Calculated properties

Ba3P6Si4 (P21/m, #11), mobile electrons by HSE06+SOC → absolute Seebeck coefficient S(T = 900 K) at doping level N = 1e+18 cm⁻³ -590 uV/K, absolute Seebeck coefficient S(T = 900 K) at doping level N = 1e+19 cm⁻³ -399 uV/K, absolute Seebeck coefficient S(T = 900 K) at doping level N = 1e+20 cm⁻³ -210 uV/K, absolute Seebeck coefficient S(T = 900 K) at doping level N = 1e+21 cm⁻³ -61 uV/K
chalcopyrite CuGaS2 (I-42d) by r²SCAN → ωLO,max 390 cm⁻¹